Computed values

We ran r2SCAN+rVV10 on CoSn2 (110) (I4/mcm) deposited on P (010) (Cmce) and found that its shortest distance across is 2.19 Å and its interface dipole is 0.01 eV.